Compound  Symmetry  Case  Theory  Result
germanium(IV) sulfate (Ge(SO$_{4}$)$_{2}$)  C2/c  evaluated at temperature T = 300 K  r2SCAN+rVV10  lattice thermal conductivity (a) 3.0 W/(m K); lattice thermal conductivity (b) 1.0 W/(m K); lattice thermal conductivity (c) 6.9 W/(m K)
Pd5TlAs  P4/mmm  -  r2SCAN meta-GGA  highest phonon energy 31 meV